Computed values

formula	symmetry	theory	remark	formation energy from the elements [eV per atom]
W2MoSi2	P4/mbm	DFT-PBEsol	-	-0.13
CuMnCl3I	P1	DFT (LDA)	doubtful: it includes the strain energy of another functional's geometry	-0.71
Cu5Ge	C2/m	DFT-PBEsol	-	-0.02
Pd4InSn2Sb	Pmm2	DFT-PBEsol	-	-0.47
CuNi5Sb2	I4/mmm	DFT (LDA)	doubtful: it includes the strain energy of another functional's geometry	-0.11
Zn2Sn2SiO8	C2/m	DFT (LDA)	doubtful: it includes the strain energy of another functional's geometry	-1.98
Ti8ZnC4	I4/m	PET-OMAD-S (machine-learned potential)	-	-0.68
GaInPAs	Pmm2	DFT-HSE06	-	-0.39
InScAl2N4	I-4m2	DFT-r2SCAN	-	-1.12
Mg3PtGa3Ge2	P-62m	DFT-PBEsol	-	-0.39
Ba2Zn7Sn	P-4m2	BLYP	doubtful: it includes the strain energy of another functional's geometry	-0.27
Pb4Sn2Se5Te	P3m1	PET-OMAD-S (machine-learned potential)	-	-0.47
Mo4Ru2NiAl9	P4mm	BEEF-vdW	-	-0.24
TlMgSbBr6	P312	vdW-DF3-opt2	-	-1.20
Nb6CoRh	P-4m2	DFT-PBEsol	-	-0.18
Rh2BiAsS2	P2_1	DFT-PBEsol	-	-0.54